Q: What does PBE give for Ba₅Bi₃Br (P6₃/mcm)?
A: The magnetic moment per atom is 0.00 μ_B/atom.

Task: estimate the PBE result for MgMnNiGa (F-43m).
Answer: magnetic moment per atom 0.95 μ_B/atom

Task: estimate the r2SCAN result for Lu2AgCuSe4 (P2/m).
Answer: magnetic moment per atom 0.00 μ_B/atom

Task: estimate the r2SCAN+U result for Mg2Cr(PO4)2 (P21/c).
Answer: magnetic moment per atom 0.00 μ_B/atom